Computed values

| compound | case | theory | remark | distance between the attacked Hf and the leaving O [Å] | separation between the Hf under attack and the incoming molecule's attacking H [Å] | distance between the attacking H of the molecule and the transferred H [Å] | d(O_leaving–H_transferred) [Å] |
|---|---|---|---|---|---|---|---|
| Hf2Si2O5N2 glass | reaction Hf-O + H2 → Hf-H + H-O of one molecule with one Hf-O bond, at one 2.17 Å bond picked as typical, with the attacked Hf bonded to 6 O and 1 N, and the leaving O to 1 Si and 2 Hf at angles of 98° and 121° to the bond, with the molecule beside it, before it reacts | r²SCAN+rVV10 | a learned potential made the glass | 2.17 | 3.69 | 0.76 | 2.36 |